Computed values

At the DFT-HSE06 level, tetragonal ScTaN2O in P4mm, no. 99 (at 10 GPa) (remark: doubtful) shows a hole mass (harmonic mean over directions) of 0.513 m_e.

At the DFT-r2SCAN level, orthorhombic Cu2MnZrS4 in Fmm2, no. 42 shows a hole mass (harmonic mean over directions) of 1.566 m_e, a shear modulus (Hill average) of 16.67 GPa, a Young's modulus (Hill average) of 46.53 GPa, a largest spin moment on one atom of 4.261 μB, a Poisson's ratio (Hill average) of 0.395 and a longitudinal speed of sound in a polycrystal of 4.843 km/s.

At the DFT-PBEsol level, cubic CrFe3Te4 in P-43m, no. 215 (-3% biaxial strain in the (001) plane) shows a volume of 21.7 Å³ per atom.

At the HSE12s level, orthorhombic Fe3Mn2PdNi6 in Pmm2, no. 25 (remark: doubtful: the cell isn't fully relaxed) shows a density of states within about 0.4 eV of the Fermi level of 0.386 states/eV per atom, a spin polarisation near the Fermi level of -38.68 % and a largest spin moment on one atom of 4.379 μB.

At the PET-OMat-S (machine-learned potential) level, rhombohedral MnCu4Sn in R3m, no. 160 shows a volume of 14.3 Å³ per atom.

According to DFT-PBEsol, Sc4As3S in Cmmm (remark: without LO-TO splitting) has a top optical phonon of 287 cm⁻¹.

At the DFT-HSE06 level, tetragonal La2CoPtC in P4/mmm, no. 123 (on the lattice of La2CoAuC) shows a net moment of 0.27 μB per atom.

According to DFT-HSE06, orthorhombic Au3Cu in Imm2, no. 44 (remark: doubtful: it includes the strain energy of another functional's geometry) has an energy of formation of 0.00 eV per atom. In the lab, Au3Cu (phase not stated) shows a formation enthalpy of -16.1 kJ/mol (298 K).

According to DD-r²SCANH, rhombohedral BiAlO3 in R3c (+2% biaxial strain in the (10-10) plane) has a calculated smallest direct gap of 4.856 eV.

At the DFT-r2SCAN level, cubic Ti3Sn in Pm-3m, no. 221 (-1.2% biaxial strain in the (110) plane) shows a density of 6.176 g/cm³, a mean distance to the nearest neighbour of 2.902 Å, a shortest distance from Sn to its first shell of neighbours of 2.902 Å, a longest distance from Sn to its first shell of neighbours of 2.960 Å and a strain normal to the (110) plane of 0.779 %. Measurements on unstrained Ti3Sn (P63/mmc) find a density of 6 g/cm³.

According to DFT-r2SCAN, CaSc2TiP4 in P2/m has an energy of formation of -1.39 eV per atom.

According to MACE-MPA-0 (machine-learned potential), trigonal HfSn4S7Se3 in P3m1, no. 156 (remark: doubtful: it includes the strain energy of another functional's geometry) has an energy of formation of -0.58 eV per atom.